First-principles data

| Compound | Symmetry | Case | Theory | Remark | Result |
|---|---|---|---|---|---|
| gaseous ReO3H | - | name: hydridotrioxorhenium | ωB97M-V//ωB97X-D3(BJ) | - | O 2p contribution to the orbital from which the electron is removed in vertical ionisation 98 %; root-mean-square radius of the orbital emptied on vertical ionisation 1.6 Å |
| amorphous gallium zinc oxide with an atomic Ga:Zn ratio of 1:2 | - | Ga atom (with a share of the trapped electrons; neighbours O at 1.91, 1.98, 2.05 and 2.27 Å; nearest metal Ga at 2.56 Å; 1.57 Å from the defect) at an O vacancy (charge 0; the missing O was bonded to 2 Ga and 1 Zn; nearest metals Ga at 1.6 Å, Ga at 1.6 Å, Zn at 2.9 Å, Zn at 3.4 Å and Zn at 3.4 Å) | HSE06 on r2SCAN geometries | such values missed their lab check; a learned potential made the glass; includes a lasting rearrangement of the glass | ⁷¹Ga quadrupolar coupling constant C_Q -22.4 MHz; quadrupolar asymmetry 0.75 |
| K + Tl system (two neutral atoms in free space) | - | lowest of the calculated electronic states | scalar-relativistic r2SCAN | - | HOMO eigenvalue at an interatomic distance of 0.3 Å -4.69 eV; HOMO eigenvalue at an interatomic distance of 0.35 Å -4.19 eV; HOMO eigenvalue at an interatomic distance of 0.4 Å -4.03 eV; HOMO eigenvalue at an interatomic distance of 0.45 Å -1.77 eV; HOMO eigenvalue at an interatomic distance of 0.5 Å -2.99 eV; HOMO eigenvalue at an interatomic distance of 0.6 Å -3.61 eV |
| Al | Fm-3m | free-standing 1.15 nm thick (111) film, 5 atomic layers, with 7.3 O atoms/nm² adsorbed in an ordered layer on the top face, 300 K, current along [1-21] | PBEsol on rescaled r2SCAN geometries | not checked against measurements | ballistic conductance divided by width (Gb/W) 13.3 G₀/nm; area-normalized ballistic conductance 0.890 ×10¹⁵ S/m²; ballistic conductance per area normalized to the bulk value 0.594; CRTA conductivity divided by the bulk value at identical τ 0.357; ballistic conductance ratio G/G_clean (same crystallographic direction) 0.629 |
| cobalt disilicide | Fm-3m, no. 225 | suspended (111)-oriented film, 0.31 nm in thickness,, [1-21] transport at 300 K, 3 atomic layers, two Si-terminated surfaces with an as-cut outer Si–Co interlayer distance of 0.77 Å | PBEsol on rescaled r2SCAN geometries | not checked against measurements | ballistic conductance per unit width at E − EF = -0.2 eV 5.00 G₀/nm; ballistic conductance per unit width at E − EF = -0.1 eV 4.65 G₀/nm; ballistic conductance per unit width at E − EF = +0.1 eV 4.05 G₀/nm; ballistic conductance per unit width at E − EF = +0.2 eV 3.82 G₀/nm |
| HZO | Pc, no. 7 | copper incorporated on the hafnium sublattice (Cu(Hf)), polar orthorhombic phase, Hf and Zr in alternate (001) planes, charge 0, spin 3/2, about C1 symmetry, nucleus: Cu with 6 O at 1.96 to 2.17 Å, part of the defect and with the most spin | PBEsol on HSE06 geometries | a lower, rearranged state exists | integrated spin magnetization in the atom's Voronoi volume 0.892 electrons |
| gas-phase dissociative electron attachment e⁻ + AlH(iPr) → Al(iPr) + H⁻ | - | - | ωB97M-V//ωB97X-D3(BJ) | not checked against measurements | 0 K thermochemical limit for the reaction 1.12 eV |
| the aqueous cleavage of the Si-N bond of Si(OSiH3)3-NHSiH3 (a cluster model of silicon oxynitride) by water | - | 3 further explicit waters, in pure water, associative path | ωB97M-V/SMD//B3LYP-D4 | this method missed its lab check | relative electronic energy of the pre-reactive complex (separated reactants set to zero) -27.6 kJ/mol; TS1 electronic energy relative to the free reactants (Si-O bond forms) -9.6 kJ/mol; electronic energy of adduct IM1 with respect to the separated reactants -12.7 kJ/mol; second-step (H transfer) transition-state electronic energy relative to the reactants at infinite separation 20.2 kJ/mol; ΔE_elec of INT2 (adduct) vs. separated reactants 4.7 kJ/mol; electronic energy change from the separated reactants to transition state 3 (hydrogen transfer) 11.1 kJ/mol |